Ni5Al3 (space group Cmmm, #65), nitrogen displaced off-center from the nickel lattice site, the 4h Ni site, with the a axis shorter than b by LAK + defect scattering theory (remark: not checked against measurements) -> orientationally averaged specific residual resistivity (dilute limit) 38.6 μΩ cm per at.%
regular In–O bond near the interface between amorphous InGaZnO4 and amorphous Al2O3 on top of it, 3.3 Å into the amorphous InGaZnO4 from interface 2, total charge 0, reaction: In-O + H2O → In-OH + H-O by hybrid DFT (HSE06) (remark: one path at one site in one model; may include a change elsewhere in the stack; not checked against measurements) -> EIS relative to neutral site + H2O(g) -0.04 eV, apparent reaction barrier measured from the isolated neutral site and gaseous H2O 0.46 eV
gallium nitride (space group P63mc, #186), ordered alloy with indium at a site fraction x = 1/6 on the gallium sublattice, wurtzite structure, neutral Ga5InN6 cell of symmetry P31m, in shear on (10-10) along [-12-10], other stresses relaxed by DFT (r2SCAN) -> deformation energy (1.4% strain in shear) 0.8 meV per atom, deformation energy (3.5% strain in shear) 4.6 meV per atom, deformation energy (7% strain in shear) 18.3 meV per atom, deformation energy (10.5% strain in shear) 40.5 meV per atom, deformation energy (14% strain in shear) 70.3 meV per atom, deformation energy (17.5% strain in shear) 106.9 meV per atom
pentatitanium trisilicide (space group P63/mcm, #193), Si self-interstitial by PBEsol + transition-state theory with r²SCAN vibrations (remark: the same calculation in r2SCAN missed its lab check on diffusion in compounds) -> log10 of the defect diffusion coefficient along the c axis in cm²/s at 300 °C -22.2
4H-SiC (space group P63mc), interstitial C next to interstitial N, 4H polytype, charge 0, spin 1/2, about C1 symmetry, nucleus: N with 1 C at 1.43 Å and 2 Si at 1.65 to 1.72 Å, part of the defect, 2.22 Å from the atom with the most spin by r²SCAN on HSE06 geometries (remark: this charge is never the stable one; the sign means little, as η is near 1) -> e²Qq/h (¹⁴N) 2.93 MHz
diamond cubic silicon (space group Fd-3m, #227), vacancy-F pair (Va_{Si}–F_{i}), charge -1, spin 1, about C3v symmetry, nucleus: F with 1 Si at 1.63 Å, part of the defect, 2.82 Å from the atom with the most spin by DD-PBE0 on HSE06 geometries -> net spin within the atom's Voronoi cell 0.059 electrons
NiAl(110) with 4.3 F per nm² on the terrace, etch step *NiF + *F → NiF2(g) (the Ni is an adatom, and takes F from the terrace), 0.92 nm² cell by RPBE//r²SCAN+rVV10 (remark: not checked against measurements) -> surface reaction energy before product desorption -0.12 eV, energy change to the adsorbed product in its lowest-energy binding mode found 0.01 eV
single Zr atom on free-standing monolayer 1H-WS2 with a V_WS3 vacancy complex (one W and three neighbouring S, cut from the upper face) by RPBE on r²SCAN+rVV10 geometries (remark: the same calculation in r2SCAN+rVV10 missed its lab check) -> binding energy at the most stable site, relative to the free atom (positive = bound) 7.79 eV, energy at the most stable site relative to an adatom on the pristine sheet -6.03 eV
C2H2 adsorbed on Rh(111) precovered with 15.9 Si per nm², 1.01 nm² cell by rev-vdW-DF2 -> smallest bond length between C of the adsorbate and Si of the surface 1.82 Å, longest C-H bond length in the adsorbate 1.10 Å, adsorbate C–C bond length 1.41 Å
gas-phase reaction BH2(SiMe3) → BH2 + SiMe3 by PBE0-D3(BJ) (remark: not checked against measurements) -> enthalpy of bond dissociation at 298 K 350.7 kJ mol⁻¹, reaction entropy at 298 K and 1 bar 147 J/(mol K)
freestanding (111)-oriented ZrO2 thin film 5 cation layers thick, cut from the ferroelectric orthorhombic Pca2_1 phase, polar axis c, with 4 HF taken up on each face per 46 Å² cell by r²SCAN+rVV10 (remark: not checked against measurements) -> layer-averaged bond length for cation layer 1 (layer 1 at the positive polar face) 2.130 Å, layer-averaged bond length for cation layer 2 (layer 1 at the positive polar face) 2.142 Å, layer-averaged bond length for cation layer 3 (layer 1 at the positive polar face) 2.140 Å, layer-averaged bond length for cation layer 4 (layer 1 at the positive polar face) 2.139 Å, layer-averaged bond length for cation layer 5 (layer 1 at the positive polar face) 2.117 Å
amorphous ternary oxide containing indium and zinc in a mole ratio of 1 to 3, In atom (neighbours O at 2.07, 2.07, 2.16, 2.22 and 2.35 Å; nearest metal Zn at 3.16 Å; 4.99 Å from the defect) at an O vacancy (charge +1; the missing O was bonded to 2 In and 2 Zn; nearest metals Zn at 1.8 Å, In at 2.1 Å, Zn at 2.2 Å, In at 2.9 Å and Zn at 3.0 Å) by HSE06 on r²SCAN geometries (remark: a learned potential made the glass; it may ionize in a larger cell; this form is never the stable one in HSE06) -> spin-up minus spin-down s-electron count in the atomic PAW sphere 0.002 electrons, p-projected spin density integrated over the atomic PAW sphere 0.002 electrons, l = 2 spin population in the atom's PAW augmentation sphere 0.001 electrons